DFT results

Within DFT-HSE06, a neutral Pt-on-As antisite in CaPtAs (calcium platinum arsenide) in P-6m2 (24-atom supercell) is found to have an electronic DOS in a window of about ±0.4 eV centered on the Fermi energy of 0.325 states/eV per atom.
Within DFT (LDA), a neutral In vacancy (next to 1 Ga, 1 S and 4 Te) in In3GaTeS3 in Pm (32-atom cell) is found to have a computed largest Eg near the Fermi energy of 0.518 eV and a computed gap between the highest occupied and lowest unoccupied levels of 0.000 eV.
Pd2Au4In3 intermetallic in C2/c was studied in PET-OMat-S (machine-learned potential), where its lowest zone-centre optic mode frequency (negative when imaginary) equals 17.03 cm^-1.
The (100) face of Cu2InAlTe4 (copper indium aluminum telluride) in I-4 (6.1 Å thick) was studied in r²SCAN+D4, where its E_surf equals 0.65 J m⁻².
BaNi2Ga2 intermetallic in Cmcm was studied in DFT-PBEsol, where its electronic DOS in a window of about ±0.4 eV centered on the Fermi energy equals 0.644 states/eV per atom.
A (100) film of LaZnAs2 (lanthanum zinc arsenide) (~8 Å thick, indexed on the ordered crystal's axes, outermost Zn replaced by Ag) was studied in DFT-PBEsol, where its computed E_gap equals 0.00 eV.
SnGe2 (tin germanide) in Pmm2 was studied in r²SCAN+SOC, where its electronic DOS in a window of about ±0.4 eV centered on the Fermi energy equals 0.065 states/eV per atom.
Within DFT-HSE06, Ta5Pt intermetallic in C2/m (remark: doubtful: it includes the strain energy of another functional's geometry) is found to have a ΔHf of -0.34 eV/atom.